Calculated properties

rVV10 gives MgTlI3 (space group P21/m) an electron effective mass m* of 0.45 m0.